Computed values

r2SCAN+rVV10 predicts that Sn2AsSe [R-3m] has a real part ε1 of the complex permittivity for 633 nm light of 3.1 and an Im(ε) at 633 nm of 61.
r²SCAN gives AgGaSn [Imm2] a real part ε1 of the complex permittivity for 633 nm light of -14 and an Im(ε) at 633 nm of 27.
r²SCAN gives Ga3Zn4 [Immm] a real part ε1 of the complex permittivity for 633 nm light of -43 and an Im(ε) at 633 nm of 24.
r²SCAN gives RhPt6Zn [P4/mmm] a real part ε1 of the complex permittivity for 633 nm light of -19 and an Im(ε) at 633 nm of 27.
r²SCAN gives Fe3ZrGe2 [P6_3/mmc] a real part ε1 of the complex permittivity for 633 nm light of -4.8 and an Im(ε) at 633 nm of 21.
r²SCAN predicts that Pd4Y2P3 [I-4m2] has a real part ε1 of the complex permittivity for 633 nm light of 2.2 and an Im(ε) at 633 nm of 15.
r²SCAN gives Ag3PtMg4 [P4/mmm] a real part ε1 of the complex permittivity for 633 nm light of -17 and an Im(ε) at 633 nm of 11.
r²SCAN predicts that Zn2AuPd6 [P4_2/mnm] has a real part ε1 of the complex permittivity for 633 nm light of -8.0 and an Im(ε) at 633 nm of 19.
r²SCAN gives SnPd2Sr [R-3m] a real part ε1 of the complex permittivity for 633 nm light of -3.7 and an Im(ε) at 633 nm of 5.9.
r2SCAN+rVV10 predicts that Y2Ti2O5Te2 [I4/mmm] has a real part ε1 of the complex permittivity for 633 nm light of 8.6 and an Im(ε) at 633 nm of 1.9.
r²SCAN predicts that Ga8Zn2Cu [P4/mmm] has a real part ε1 of the complex permittivity for 633 nm light of -48 and an Im(ε) at 633 nm of 28.
r2SCAN+rVV10 predicts that LaAsTe [P4/nmm] has a real part ε1 of the complex permittivity for 633 nm light of 1.3 and an Im(ε) at 633 nm of 4.2.